First-principles data

amorphous In-Ga oxide (In:Ga = 1:5), Ga atom (bonded to 5 O; 3.48 Å from the defect) at an O vacancy (charge 0; the missing O was bonded to 1 In and 2 Ga; nearest metals Ga at 1.6 Å, Ga at 2.1 Å, In at 2.2 Å, Ga at 3.0 Å and Ga at 3.3 Å) by r²SCAN (remark: such values missed their lab check; a learned potential made the glass; the sign means little, as η is near 1) => ⁷¹Ga NMR quadrupolar coupling parameter C_Q 10.5 MHz, η<sub>Q</sub> 0.90
Ga-Zn-O in the amorphous phase (Ga:Zn at. ratio 2:1), Ga atom (bonded to 4 O at 1.80 to 1.88 Å), sample 7, generated by quenching, no defect introduced by LAK on r²SCAN geometries (remark: such values missed their lab check; a learned potential made the glass) => ⁷¹Ga NMR quadrupolar coupling parameter C_Q -9.6 MHz
amorphous indium gallium zinc oxide with an atomic ratio of In:Ga:Zn = 1:4:1, Ga atom (bonded to 4 O at 1.82 to 1.88 Å) (the lower in coupling of 2 such), sample 5, generated by quenching, no defect introduced by LAK on r²SCAN geometries (remark: such values missed their lab check; a learned potential made the glass) => ⁷¹Ga NMR quadrupolar coupling parameter C_Q -8.6 MHz
Ga-Zn-O in the amorphous phase (Ga:Zn at. ratio 5:1), Ga atom (bonded to 4 O; 3.41 Å from the defect) at an O vacancy with one H 2.9 Å away (charge -1; as H on metal; the missing O was bonded to 3 Ga; the metals nearest to the vacant site are Ga at 1.5 Å, Ga at 1.6 Å, Ga at 2.1 Å, Ga at 3.1 Å and Ga at 3.5 Å) by HSE06 on r²SCAN geometries (remark: such values missed their lab check; a learned potential made the glass; metals trap two of the electrons; the sign means little, as η is near 1) => ⁷¹Ga NMR quadrupolar coupling parameter C_Q 20.1 MHz